Simulation summary

According to r2SCANh, CsLu2TaO6 (C2/m) (remark: without LO-TO splitting) has a maximum zone-center phonon frequency (no LO-TO splitting) of 704 1/cm.
At the DFT (r2SCAN) level, NaVO3 (sodium vanadium trioxide) (R3c) (remark: without LO-TO splitting) shows a maximum zone-center phonon frequency (no LO-TO splitting) of 934 1/cm.
According to r2SCANh, TaIrO4 (I4_1md) (remark: without LO-TO splitting) has a maximum zone-center phonon frequency (no LO-TO splitting) of 860 1/cm.
At the r2SCANh level, SnZnS2 (P6_3mc) (remark: without LO-TO splitting) shows a maximum zone-center phonon frequency (no LO-TO splitting) of 345 1/cm.